Computed values

We ran harmonic transition-state theory on r²SCAN+rVV10//rev-vdW-DF2 on the reaction Ir(Cp)* + H* → Ir* + CpH* on Ir(211) (remark: the same calculation in rev-vdW-DF2 missed its lab check on barriers; the saddle is mainly another motion than the bond's breaking) and found that its log10 of the site-normalized forward rate constant in s⁻¹ at unit coverages, 200 °C is -5.6, its log10 of the site-normalized forward rate constant in s⁻¹ at unit coverages, 300 °C is -2.5, its log10 of the site-normalized forward rate constant in s⁻¹ at unit coverages, 400 °C is -0.3 and its log₁₀(k_−1/s⁻¹), reverse step, per site with θ = 1 for each reacting adsorbate, T = 300 °C is 1.7. We ran harmonic transition-state theory on rev-vdW-DF2 on the elementary step CH$_{2}$C(O)O* + * → CHC(O)O* + H* on Rh(211) (remark: this method missed its lab check on barriers) and found that its log10(k$_{f}$/s⁻¹) at 200 °C is 6.5, its log10(k$_{f}$/s⁻¹) at 300 °C is 7.7, its log10(k$_{f}$/s⁻¹) at 400 °C is 8.5 and its log₁₀(k_−1/s⁻¹), reverse step, per site with θ = 1 for each reacting adsorbate, T = 300 °C is 6.8. When the reaction cyclo[C(CH(CH3)2)CH2CH2C(CH3)CHCH]* → cyclo[C(CH(CH3)2)CHCH2C(CH3)CHCH]* + H* on Ru(10-11) is calculated with harmonic transition-state theory on optB88-vdW//rev-vdW-DF2 (remark: the same calculation in rev-vdW-DF2 missed its lab check on barriers), the log10(k$_{f}$/s⁻¹) at 200 °C is 13.0, the log10(k$_{f}$/s⁻¹) at 300 °C is 13.1, the log10(k$_{f}$/s⁻¹) at 400 °C is 13.1, the log₁₀(k_−1/s⁻¹), reverse step, per site with θ = 1 for each reacting adsorbate, T = 300 °C is 6.8 and the log10 γ at 300 °C, γ = reaction probability per gas-surface collision is 0.0. When the reaction HI* + O* → OH* + I* on Mo(321) is calculated with harmonic transition-state theory on RPBE//rev-vdW-DF2, the log10 of the site-normalized forward rate constant in s⁻¹ at unit coverages, 200 °C is 11.9, the log10 of the site-normalized forward rate constant in s⁻¹ at unit coverages, 300 °C is 12.0, the log10 of the site-normalized forward rate constant in s⁻¹ at unit coverages, 400 °C is 12.1 and the log₁₀(k_−1/s⁻¹), reverse step, per site with θ = 1 for each reacting adsorbate, T = 300 °C is -2.7. When the reaction Al(N(CH3)2)3F* → Al(N(CH3)2)2F* + N(CH3)2* on Al-terminated Al3Ta(110) is calculated with harmonic transition-state theory on r²SCAN+rVV10//rev-vdW-DF2 (remark: the same calculation in rev-vdW-DF2 missed its lab check on barriers; the barrier may be too low, as DFT didn't follow the whole path), the log10(k$_{f}$/s⁻¹) at 200 °C is 10.5, the log10(k$_{f}$/s⁻¹) at 300 °C is 11.0, the log10(k$_{f}$/s⁻¹) at 400 °C is 11.3 and the log₁₀(k_−1/s⁻¹), reverse step, per site with θ = 1 for each reacting adsorbate, T = 300 °C is 1.1. We ran harmonic transition-state theory on rev-vdW-DF2 on the elementary step CH$_{3}$N(C)CH$_{2}$CH(CH$_{3}$)O* + O* → CH$_{3}$N(C)CH$_{2}$CH(CH$_{2}$)O* + OH* on Ni(111) (remark: this method missed its lab check on barriers) and found that its log10 of the site-normalized forward rate constant in s⁻¹ at unit coverages, 200 °C is -5.8, its log10 of the site-normalized forward rate constant in s⁻¹ at unit coverages, 300 °C is -2.5, its log10 of the site-normalized forward rate constant in s⁻¹ at unit coverages, 400 °C is -0.2 and its log₁₀(k_−1/s⁻¹), reverse step, per site with θ = 1 for each reacting adsorbate, T = 300 °C is 3.9. When the elementary step CHCCHCC* → CHCC* + CHC* on CoAl(110) with mixed Al/Co termination is calculated with harmonic transition-state theory on rev-vdW-DF2 (remark: this method missed its lab check on barriers), the log10(k$_{f}$/s⁻¹) at 200 °C is -3.8, the log10(k$_{f}$/s⁻¹) at 300 °C is -0.8, the log10(k$_{f}$/s⁻¹) at 400 °C is 1.3 and the log₁₀(k_−1/s⁻¹), reverse step, per site with θ = 1 for each reacting adsorbate, T = 300 °C is 5.9. We ran harmonic transition-state theory on optB88-vdW//rev-vdW-DF2 on the reaction HF* → F* + H* on Co/Si-terminated CoSi(100) (remark: the same calculation in rev-vdW-DF2 missed its lab check on barriers) and found that its log10(k$_{f}$/s⁻¹) at 200 °C is 7.8, its log10(k$_{f}$/s⁻¹) at 300 °C is 8.5, its log10(k$_{f}$/s⁻¹) at 400 °C is 9.0, its log₁₀(k_−1/s⁻¹), reverse step, per site with θ = 1 for each reacting adsorbate, T = 300 °C is -0.8 and its log10 γ at 300 °C, γ = reaction probability per gas-surface collision is -3.4.